Simulation summary

Calculations on Ru in an interstitial position in monoclinic hafnium oxide (space group P21/c) (charge +2, spin 1, about Ci symmetry, nucleus: Hf with 7 O at 2.05 to 2.24 Å and 1 Ru at 2.56 Å, 2.56 Å from the atom with the most spin, mean of 2 alike) with DD-PBE0 on HSE06 geometries (remark: hardly checked against measurements for such a metal; the ground state is unsure; the isotropic part lacks core polarization) yield an isotropic ¹⁷⁷Hf hyperfine coupling a of -2.95 MHz and an axial ¹⁷⁷Hf hyperfine coupling b (A∥ = a + 2b) of 0.22 MHz.